First-principles data

| Crystal | Space group | System | Method | Remark | Result |
|---|---|---|---|---|---|
| Sr2Ru4Si2AsP | Amm2 | -3% uniaxial strain along [010] | AM05 | - | density of states within about 0.2 eV of the Fermi level 0.481 states/eV per atom; uniaxial stress, positive in tension -7.922 GPa |
| In₅Sn | C2/m | - | DFT (PBEsol) | - | density of states within about 0.2 eV of the Fermi level 0.424 states/eV per atom; Drude plasma energy (mean over directions) 9.235 eV; resistivity times mean free path, ρλ (mean over directions) 8.188 10⁻¹⁶ Ω m² |
| Lu₂NiZnSi₂ | Pmm2 | - | HISS | - | density of states within about 0.2 eV of the Fermi level 0.388 states/eV per atom |
| WPt₂ | Immm | P = 4 GPa | DFT (PBEsol) | - | density of states within about 0.2 eV of the Fermi level 0.540 states/eV per atom; mean Fermi velocity 5.790 10⁵ m/s |
| Al₅N₂AsSb₂ | R3m | - | DFT (r2SCAN) | doubtful: it relaxed to a cell whose proportions differ from the given one's by over 8% | density of states within about 0.2 eV of the Fermi level 0.177 states/eV per atom; elastic constant C11 10.89 GPa; elastic constant C12 99.81 GPa; elastic constant C13 60.41 GPa; elastic constant C33 180.1 GPa; elastic constant C44 24.07 GPa |
| ZrV₂C₂ | R3̄m | - | hybrid DFT (HSE06) | - | density of states within about 0.2 eV of the Fermi level 0.244 states/eV per atom |
| Hf₅Mo | Cmmm | in the Ta₅Mo lattice | hybrid DFT (HSE06) | - | density of states within about 0.2 eV of the Fermi level 0.790 states/eV per atom |
| CdY₂Ag | P4/mmm | -1.2% equibiaxial strain in (001) | mBEEF | - | density of states within about 0.2 eV of the Fermi level 0.702 states/eV per atom; mean Fermi velocity 4.011 10⁵ m/s; energy relative to the unstrained cell 1.916 meV/atom; mean in-plane stress, positive in tension -0.949 GPa |
| MgAg₂PbSe₄ | I4̄2m | - | TASK | - | density of states within about 0.2 eV of the Fermi level 0.079 states/eV per atom |
| AuGeSiP₃ | Cm | in the AgGeSiP₃ lattice | optB88-vdW | - | density of states within about 0.2 eV of the Fermi level 0.141 states/eV per atom |
| dimolybdenum nitride (Mo₂N) | Pnnm | - | HISS+SOC | - | density of states within about 0.2 eV of the Fermi level 0.468 states/eV per atom |
| Sc₂NbAlC | P4/mmm | in the Sc₂ZrAlC lattice | DFT-LDA | - | density of states within about 0.2 eV of the Fermi level 0.552 states/eV per atom |